{"compound": "monoclinic BeCu2SnSe2S2", "space_group": "C2", "method": "DFT-PBEsol", "volume per atom [Å^3/atom]": 19.5}